DFT results

compound; system; method; remark; result
an O vacancy near the interface of amorphous Al2O3 on amorphous In3GaZn2O8; 2.0 Å into the amorphous Al2O3 from interface 1, at a site bonded to 2 Al + 1 In; hybrid DFT (HSE06); "one site in one model; a metastable level; includes a wider rearrangement of the stack; not converged with the cell's size; this method missed its lab check"; "+1/0 CTL referenced to the VBM of amorphous In₃GaZn₂O₈ 2.20 eV; (+1/0) charge transition level below the CBM of amorphous In₃GaZn₂O₈ 0.06 eV; +1/0 CTL referenced to the VBM of amorphous Al₂O₃ 2.13 eV; (+1/0) charge transition level below the CBM of amorphous Al₂O₃ 3.31 eV"
N_O-H complex near the a-HfO₂/a-In₃GaZn₂O₈ interface; a-In₃GaZn₂O₈ side of interface 1, d = 6.4 Å; HISS; "one site in one model; the passivant doesn't stay bonded at the defect; includes a wider rearrangement of the stack; the same calculation in HSE06 missed its lab check"; "+4/+3 CTL referenced to the VBM of amorphous In₃GaZn₂O₈ 1.94 eV; +3/0 CTL referenced to the VBM of amorphous In₃GaZn₂O₈ 2.16 eV"